DFT results

r2SCAN+rVV10 predicts that the etch reaction NiCl2(s) + CF3COOH(g) → NiCl(CF3COO)(g) + HCl(g) of periodic bulk crystal of NiCl2 (R-3m) has an overall reaction energy per atom removed of 2.87 eV.
rev-vdW-DF2//r2SCAN+rVV10 gives the etch reaction HfF4(s) + CH4(g) → HfF3(CH3)(g) + HF(g) of periodic bulk crystal of HfF4 (C2/c) (remark: only r2SCAN+rVV10 has a lab check's verdict) an overall reaction energy per atom removed of 4.18 eV.
HSE06-D3(BJ)//r2SCAN+rVV10 predicts that the reaction Ga* + 3 F* + 3 HCl(g) → GaCl3(g) + 3 HF(g) at the added Ga atom (originally bonded to 6 F) on GaF3(01-12) with one added GaF3 unit (2.01 nm² cell) (remark: r2SCAN+rVV10 missed its lab check on which materials etch) has an overall reaction energy per atom removed of 1.14 eV.
r2SCAN+rVV10 gives the reaction Al* + 3 F* + 2 HBr(g) → Al vacancy + AlFBr2(g) + 2 HF(g) at a top Al atom (originally bonded to 2 O and 2 F) on amorphous Al2O3 (7.2 F nm⁻²) (A = 1.11 nm² per surface cell) (remark: this method missed its lab check on which materials etch; one patch of a glass that a learned potential made; the surface is metastable, as it has a lower form) an overall reaction energy per atom removed of 3.76 eV.